crystal; space group; theory; result
tetragonal LaAsSb; P4/nmm, no. 129; r²SCAN; "density of states within about 0.4 eV of the Fermi level 0.704 states/eV per atom; highest zone-centre vibration of the computed cell 152.5 cm⁻¹"
tetragonal BiSr2I; P4/mmm, no. 123; PBEsol; "elastic constant C44 10.09 GPa; Poisson's ratio (Hill average) 0.267; longitudinal speed of sound in a polycrystal 2.946 km/s; transverse speed of sound in a polycrystal 1.662 km/s; elastic Debye temperature 163.9 K"